First-principles data

Compound & Case & Theory & Remark & Result \\
\hline
parallel-plate capacitor of wurtzite-type Al0.67Sc0.33N(0001) with both Mo(110) plates grounded & 8 cation planes thick, ordered alloy with zigzag chains of the rarer cation, at -2% biaxial strain, bcc Mo strained to fit the film, abrupt single-domain model, planes counted from the interface that the polarization points away from & r²SCAN+rVV10 & not checked against measurements; the electrode is strained by up to 6.3% & out-of-plane component of the cation–anion relative polar displacement for cation layer 7 0.59 angstrom; out-of-plane component of the cation–anion relative polar displacement for cation layer 8 0.62 angstrom \\
post-reaction complex of the ligand exchange MoO2Br2 + In(CH3)3 → MoO2(CH3)Br + In(CH3)2Br in the gas phase & 2S+1 = 1 & r²SCAN-D4//ωB97X-D3(BJ) & not checked against measurements & relative enthalpy ΔH at 298 K (isolated reactants taken as zero) -111.6 kJ/mol \\
α-MoTe2 & Ti_i & r²SCAN+rVV10 with HSE06 band edges & a lower state may be missing & upper limit of the stable charge-state range 2 e \\
amorphous Ga-Zn oxide (Ga:Zn = 1:5) & O atom (bonded to 4 Zn; to 3 Zn without the defect; 3.35 Å from the defect) at interstitial H (charge -1; as a hydroxyl; nearest metals Zn at 2.4 Å, Zn at 2.5 Å, Zn at 2.5 Å, Zn at 2.8 Å and Zn at 3.1 Å) & HSE06 on r²SCAN geometries & such values missed their lab check; a learned potential made the glass; it may ionize in a larger cell; metals trap two of the electrons, and in HSE06 such forms are almost never as stable as charge +1 & C_Q (e²qQ/h) of ¹⁷O 1.96 MHz \\
α-cristobalite SiO2 cut along the (101) plane and hydroxylated to 4.9 Q³ Si–OH groups per nm² & etch step (*O)2HfF2 + HF(g) → (*O)HfF3 + *OH (HF breaking the Hf-O back bond; once the site has reacted with 1 HF; Hf in place of the reacting Si atom; the site also has a dative bond to *OH), A_cell = 1.63 nm² & r²SCAN+rVV10 & not checked against measurements; the path runs on past a lower adduct & reaction energy from separated reactants to product -0.65 eV \\
NH2NH* on C6H6-precovered Mo(321), 1.2 C6H6 nm⁻² & slab cell with a surface area of 1.67 nm² & RPBE//rev-vdW-DF2 & the same calculation in rev-vdW-DF2 missed its lab check on clean surfaces & energy of formation from NH3(g) and H2(g) 0.62 eV \\
SiCl3CH3 on the Si/Ti-terminated C54 TiSi2(131) surface (a < b < c setting) & - & r²SCAN+rVV10//rev-vdW-DF2 & the same calculation in rev-vdW-DF2 missed its lab check on binding energies & G_ads (harmonic), 10 Pa, 200 °C 0.22 eV; G_ads (harmonic), 10 Pa, 300 °C 0.47 eV; G_ads (harmonic), 10 Pa, 400 °C 0.70 eV \\
Mo(110)/a-SiO2/Mo(110) stack with 1.8 extra O atoms per nm² & Mo atom (bonded to 1 O at 2.38 Å, 1 B at 2.44 Å and 9 Mo at 2.61 to 3.19 Å; bonded to the added B; in the electrode's outer plane) at interstitial B (1.7 Å into the amorphous SiO2 from the electrode's outer plane) in a stack & LAK ΔSCF on r²SCAN geometries & atoms' shifts narrowly missed their lab check; one small model of the interface; the stack has a lower, rebuilt form; includes a wider rearrangement of the stack & defect-induced shift in the Mo 3d binding energy of the same atom -0.30 eV \\